Simulation summary

SrPd$_{2}$InGe (P4/nmm, tetragonal) by r2SCAN → spectral width of the indefinite-permittivity range 0.00 eV, average interband contribution to Im(ε) in the 800–2500 nm range 35
Zr3Rh (Cmcm) by r2SCAN → spectral width of the indefinite-permittivity range 0.00 eV, average interband contribution to Im(ε) in the 800–2500 nm range 53
Mg2Pd4In3 (P-3m1) by r2SCAN → spectral width of the indefinite-permittivity range 0.00 eV, average interband contribution to Im(ε) in the 800–2500 nm range 10
YIn$_{2}$Sn (P4/mmm, tetragonal) by r2SCAN → spectral width of the indefinite-permittivity range 0.00 eV, average interband contribution to Im(ε) in the 800–2500 nm range 45
La$_{2}$Au$_{5}$Al$_{8}$Si$_{2}$ (Cmmm, orthorhombic) by r2SCAN → spectral width of the indefinite-permittivity range 0.00 eV, average interband contribution to Im(ε) in the 800–2500 nm range 37
Sc2NiPt (P4/mmm) by r2SCAN → spectral width of the indefinite-permittivity range 0.00 eV, average interband contribution to Im(ε) in the 800–2500 nm range 12
CaPdSb$_{2}$ (Cmcm, orthorhombic) by r²SCAN+rVV10 → spectral width of the indefinite-permittivity range 0.00 eV, average interband contribution to Im(ε) in the 800–2500 nm range 22
La2Pd3PtSn4 (P-4m2) by r2SCAN → spectral width of the indefinite-permittivity range 0.00 eV, average interband contribution to Im(ε) in the 800–2500 nm range 27
CaPd$_{2}$Au (P4/mmm, tetragonal) by r2SCAN → spectral width of the indefinite-permittivity range 0.00 eV, average interband contribution to Im(ε) in the 800–2500 nm range 9.0
Ba2Zn4GaAl3 (P-4m2) by r2SCAN → spectral width of the indefinite-permittivity range 0.00 eV, average interband contribution to Im(ε) in the 800–2500 nm range 23
Ag5PTe2Se4 (Amm2) by r²SCAN+rVV10 → spectral width of the indefinite-permittivity range 0.52 eV, average interband contribution to Im(ε) in the 800–2500 nm range 2.9
Ca2MgCu (Cmcm) by r2SCAN → spectral width of the indefinite-permittivity range 0.00 eV, average interband contribution to Im(ε) in the 800–2500 nm range 32